Compound	Symmetry	System	Method	Remark	Result
ZrGe2Si3O12	P1	-	r²SCAN+D3(BJ)-ATM	doubtful	orientationally averaged effective hole mass (harmonic average) 7.221 m_e
GeHfNi	I-4m2, No. 119	neutral Ge-on-Hf antisite defect (Ge_Hf), +2% biaxial epitaxial strain on (001) (ordered-phase indexing), 24-atom simulation cell	PBEsol	-	mean radial displacement of the defect's first coordination shell (positive outward) -0.022 Å; largest displacement of a host atom 0.083 Å